{"formula": "Sc2HfP2", "sg": "P4/mbm", "case": "Se substituting for P, 1 in 16", "xc": "r2SCAN meta-GGA", "unit cell dimension a [Å]": 7.026, "lattice constant c [Å]": 3.631, "avg. dopant–NN distance (9 neighbors) [Å]": 2.813, "relative change in volume per atom [%]": 0.522}